Within ωB97X-D3(BJ), the gas-phase addition RuOF4 + NH3 → Ru(NH2)(OH)F4 is found to have a Hirshfeld partial charge on the Ru atom of the first reactant of 1.00 e, a H–N interatomic distance for the bond undergoing reaction in the second reactant of 1.01 Å and a Mayer bond order in reactant 2 of the H–N bond involved in the reaction of 1.00.
Within r²SCAN, nitrogen substituting for oxygen in amorphous indium zinc oxide with In:Zn = 5:1 (at an O site originally bonded to Zn at 2.04 Å, In at 2.27 Å, In at 2.32 Å, In at 2.43 Å, In at 2.53 Å) (remark: a learned potential made the glass; not checked against measurements, and a related check on crystals missed; a single hole may be bound too weakly; one site in one model) is found to have a correlation energy U of 0.03 eV.